## Pd7Au5 [C2/m], (100) surface, 6.4 Å film
r²SCAN results
remark: doubtful: the average over energy may be far from the value at the Fermi level itself, and can even change the other way
density of states within about 0.2 eV of the Fermi energy: 1.351 states/eV per atom